Within rev-vdW-DF2, the band of the O-H stretch of OH bonded to Si (the higher in wavenumber of 2 such; 2 modes per cell) at the reacting site after the step Hf-O-H* + HfCl4 → Hf-O-HfCl3* + HCl (earlier: HfCl4 binds at O-H and loses Cl as HCl, then H2O replaces the grafted group's Cl with OH, releasing HCl (three times)) on OH-terminated α-cristobalite SiO$_2$(101) with 4.9 single Si-OH groups per nm² (simulation cell of 1.6 nm²) (remark: the product may have lower forms) is found to have a mean bond distance of the stretching bonds of 0.974 angstrom.
The band of the Si-P stretch of PH2 bonded to Si (mixed with the skeletal bend at Si bonded to C, P and two Si; skeletal bend at CH bonded to three Si; one mode per cell) at the reacting site after the step PH3(g) → PH2* + H* (at the two atoms of one dimer (bare Si and bare C)) on bare silicon (001) surface with a 2×1 reconstruction (simulation cell of 2.4 nm²) was studied in PBEsol (remark: the product may have lower forms), where its mean bond distance of the stretching bonds equals 2.272 angstrom.